First-principles data

crystal	symmetry	system	method	remark	result
Ga₄SrBa	P6/mmm	-	SCAN	-	density of states N(E) averaged over approximately E_F ± 0.2 eV 0.469 states/eV per atom
Ga₂SbSe₄	I4/m	on the lattice of Ga2SbS4	DFT-r2SCAN	-	density of states N(E) averaged over approximately E_F ± 0.2 eV 0.540 states/eV per atom
Rh₃Ti₅	P4/mmm	-	PET-OMat-S (machine-learned potential)	-	single-crystal elastic constant C44 73.90 GPa; Poisson's ratio from the Hill-averaged bulk and shear moduli 0.351; isotropic aggregate V_P 5.543 km s⁻¹; polycrystalline transverse sound velocity 2.654 km s⁻¹; Θ_D (elastic) 357.5 K
Al₂Cu₂SeSTe₂	C2	+3% uniaxial strain along [010], other dimensions held	DFT-r2SCAN	doubtful	total (electronic + ionic) dielectric constant 10
Sn₂S₃Te	P-3m1	+1% biaxial strain in the (0001) plane	r2SCAN+D3(BJ)	-	mean atomic volume 26 Å³ per atom
GeAs₂	Pa-3	-	DFT-r2SCAN	-	calculated density 5.919 g/cm^3; mean NN distance 2.468 Å; length of lattice vector a 6.297 Å; mean first-shell distance ⟨R⟩ for the As site 2.378 Å
TaV3CN	Cm	-	DFT-HSE06	doubtful: the cells may differ in a second way, such as a distortion that only some of them made, so their differences needn't come from the stated change	density of states N(E) averaged over approximately E_F ± 0.2 eV 0.449 states/eV per atom
Ga₂VTa	Amm2	+0.8% biaxial strain in the (001) plane	DFT-HSE06	-	softest optical mode frequency at q = 0 (negative if unstable) 48.15 cm⁻¹